[r2SCAN] Na3Rh(NO2)6 (space group R-3m): bulk modulus K = 37 GPa
[r2SCAN] Zn2ZrSc3 (space group P4/mmm, tetragonal): mean Sc Bader volume = 13.2 Å^3, mean Zr Bader volume = 32.3 Å^3, mean Zn Bader volume = 25.0 Å^3
[r2SCAN+rVV10] C14H10Br2N2 (space group P21/c): n(Br 4p) per atom summed over filled states = 5.0, occupied Br 4p band center relative to the valence band maximum = -2.61 eV
[r2SCAN] Ga5PdMg (space group P4/mmm, tetragonal): reflectance at a wavelength of 450 nm = 76 %, reflectance at a wavelength of 550 nm = 72 %, reflectance at a wavelength of 633 nm = 77 %, reflectance at a wavelength of 650 nm = 77 %
[r2SCAN] Al6Pd5Mg (space group Cmmm, orthorhombic): average volume per atom = 14.7 Å³/atom
[r2SCAN] Ga2Pd3La (space group P6/mmm, hexagonal): lightness (L*) = 80, a* (CIELAB colour) = -2, yellowness (b*) = 14, CIE 1976 a,b chroma = 14
[r2SCAN] Co5Si3 (space group P63/mcm): ε_2^inter(3 eV) = 11, ε_2^inter(5 eV) = 7.7
[r2SCAN] Tl3Pu2VS6 (space group C2/m): Fermi-level DOS projected onto Tl 6s orbitals (per eV per Tl atom) = 0.003, Fermi-level DOS projected onto Tl 6p orbitals (per eV per Tl atom) = 0.013, Fermi-level DOS projected onto Pu 6d orbitals (per eV per Pu atom) = 0.022, Fermi-level DOS projected onto Pu 5f orbitals (per eV per Pu atom) = 0.22, Fermi-level DOS projected onto V 3d orbitals (per eV per V atom) = 0.66, Fermi-level DOS projected onto S 3p orbitals (per eV per S atom) = 0.041
[r2SCAN] Zr2MgScN (space group P4/mmm, tetragonal): n(Sc 3d) per atom summed over filled states = 1.9, centroid of the occupied Sc 3d PDOS (E_F = 0) = -1.66 eV, n(Zr 4d) per atom summed over filled states = 3.1, centroid of the occupied Zr 4d PDOS (E_F = 0) = -1.76 eV, n(N 2p) per atom summed over filled states = 4.1, centroid of the occupied N 2p PDOS (E_F = 0) = -4.70 eV
[r2SCAN] CuY2Si (space group Amm2, orthorhombic): ε_2^inter(3 eV) = 8.2, ε_2^inter(5 eV) = 8.2
[r2SCAN] Ir2Ho5O12 (space group C2/m, monoclinic) (remark: 4f levels left out): DOS at E_F with SOC = 0.08 per eV per atom
[r2SCAN] Zn5CuPt4 (space group P4/mmm, tetragonal): Drude plasma frequency = 6.71 eV, rms Fermi velocity ⟨v_F²⟩^(1/2) = 10.0 ×10⁵ m/s, electrical resistivity times electron MFP = 11.9 ×10⁻¹⁶ Ω m², lowest plasma frequency ω_p = 6.23 eV, largest principal plasma frequency = 7.57 eV, resistivity × MFP along the best axis = 10.4 ×10⁻¹⁶ Ω m²
[r2SCAN+rVV10] KCa2PuBr8 (space group P2/m): electron density-of-states effective mass = 13 mₑ, conduction band effective density of states N_c at 300 K = 1.1e+21 cm⁻³, energy of the next same-spin conduction band above the lowest conduction band = 0.03 eV, energy offset to the CBM of the other spin channel = 1.67 eV, m_h* (DOS) = 19 mₑ, hole effective density of states (Nv) at 300 K = 2.1e+21 cm⁻³
[r2SCAN] ZrHf3N3 (space group I-43m, cubic): modulus of the zirconium nuclear quadrupole coupling e²Qq/h = 15.6 MHz, frequency of the uppermost Zr NQR line = 4.69 MHz, zz component of the N electric-field-gradient tensor in its principal axis system = 0.24 ×10²¹ V/m², N quadrupolar asymmetry parameter η_Q = 0.48, modulus of the nitrogen nuclear quadrupole coupling e²Qq/h = 0.116 MHz, frequency of the uppermost N NQR line = 0.101 MHz
[r2SCAN] Os2EuP2 (space group I4/mmm, tetragonal): n(Eu 5d) per atom summed over filled states = 1.7, n(Eu 4f) per atom summed over filled states = 6.8, centroid of the occupied Eu 4f PDOS (E_F = 0) = -0.49 eV, n(Os 5d) per atom summed over filled states = 7.0, centroid of the occupied Os 5d PDOS (E_F = 0) = -3.30 eV, n(P 3p) per atom summed over filled states = 3.4
[r2SCAN] BiInMg14 (space group P-6m2, hexagonal): first-neighbor distance r(Mg–Mg) = 3.14 Å, nearest-neighbour bond length d(Mg–In) = 3.17 Å, nearest-neighbour bond length d(Mg–Bi) = 3.19 Å